Computed values

| Crystal | Symmetry | Method | Result |
|---|---|---|---|
| CrO4Sn | I-4m2 | r2SCAN+U | N(E_F) with SOC 0.05 per eV per atom |
| V2W5Mo5 | C2/m | r²SCAN | N(E_F) with SOC 0.44 per eV per atom |
| AsBa6I3Te2 | C2/m | r2SCAN+rVV10 | N(E_F) with SOC 0.39 per eV per atom |
| Ga9La3Pt2 | Immm | r²SCAN | N(E_F) with SOC 0.34 per eV per atom |
| Ir4Sr3Zn2 | C2/m | r²SCAN | N(E_F) with SOC 0.65 per eV per atom |
| Pt2Sc4Zn5 | P2/m | r²SCAN | N(E_F) with SOC 0.54 per eV per atom; cohesive energy per atom with spin-orbit coupling (SOC) 3.68 eV atom⁻¹ |
| Al3AuBa2Ga4 | P-4m2 | r²SCAN | N(E_F) with SOC 0.33 per eV per atom |
| Ga3Hf2Rh | P6_3/mmc | r²SCAN | N(E_F) with SOC 0.30 per eV per atom |
| Ga2Mg2Sn | P4/mbm | r²SCAN | N(E_F) with SOC 0.35 per eV per atom |
| Cl8Ti2Tl | P-1 | r2SCAN+U+rVV10 | N(E_F) with SOC 0.83 per eV per atom |
| IrSiSr2 | R3m | r2SCAN+rVV10 | N(E_F) with SOC 0.70 per eV per atom |
| NPtSr | P4_2/mmc | r²SCAN | N(E_F) with SOC 0.29 per eV per atom |
| PdPt9Sc2 | P4/mmm | r²SCAN | N(E_F) with SOC 0.95 per eV per atom |
| AuGaZr4 | P4/mcc | r²SCAN | N(E_F) with SOC 1.08 per eV per atom |
| AgAu10Sr | Pmmm | r²SCAN | N(E_F) with SOC 0.26 per eV per atom |
| Se10Ta4W | Cm | r2SCAN+rVV10 | N(E_F) with SOC 0.24 per eV per atom |
| FrRbTe4 | P4/mmm | r2SCAN+rVV10 | N(E_F) with SOC 0.27 per eV per atom |
| Nb5Ta4 | I4/mmm | r²SCAN | N(E_F) with SOC 1.30 per eV per atom; cohesive energy per atom with spin-orbit coupling (SOC) 6.87 eV atom⁻¹ |
| AlAuHo | Pnma | r²SCAN | N(E_F) with SOC 0.50 per eV per atom |
| Hf2In3N3Zr4 | C2/c | r²SCAN | N(E_F) with SOC 0.38 per eV per atom |
| Ag2CaSb2Sr | P-3m1 | r2SCAN+rVV10 | N(E_F) with SOC 0.014 per eV per atom |
| Rb3Ce2ThSe6 | C2/m | r2SCAN+rVV10 | N(E_F) with SOC 0.71 per eV per atom |
| ZnSnSbAs | I212121 | r2SCAN+rVV10 | N(E_F) with SOC 0.002 per eV per atom |
| Au4Cu3In | I4/mmm | r²SCAN | N(E_F) with SOC 0.30 per eV per atom |
| Ca3P4Pt2 | C2/m | r²SCAN | N(E_F) with SOC 0.34 per eV per atom; cohesive energy per atom with spin-orbit coupling (SOC) 4.50 eV atom⁻¹ |
| AuOTi3 | Cmcm | r²SCAN | N(E_F) with SOC 0.64 per eV per atom |
| Cu8Sn | I4/mmm | r²SCAN | N(E_F) with SOC 0.29 per eV per atom |
| CuNaSe2TeTi | P2_1/m | r²SCAN | N(E_F) with SOC 0.18 per eV per atom |
| HfS2Sn | R-3m | r²SCAN | N(E_F) with SOC 0.46 per eV per atom |
| Al3Au4Zr | R-3m | r²SCAN | N(E_F) with SOC 0.31 per eV per atom |
| GeNiTe | Pmn2_1 | r²SCAN | N(E_F) with SOC 0.40 per eV per atom |
| MoVW | C2/m | r²SCAN | N(E_F) with SOC 0.51 per eV per atom |